Calculated properties

compound; case; functional; remark; log10 of the zero-point-energy-corrected forward reaction frequency in Hz (s⁻¹) at 125 °C; log10 of the zero-point-energy-corrected forward reaction frequency in Hz (s⁻¹) at 400 °C; log10 k_r (s⁻¹, ZPE-corrected, T = 125 °C); log10 k_r (s⁻¹, ZPE-corrected, T = 400 °C)
a regular C-O bond near the interface of SiO2 on 4H-SiC(1-100); 0.4 Å into the amorphous SiO2 from interface 1, total charge 0, reaction: C-O + H2 → C-H + H-O; RPBE + transition-state theory with a kT/h prefactor; "one path at one site in one model; may include a change elsewhere in the stack; not checked against measurements"; -16.9; -4.5; -34.3; -14.8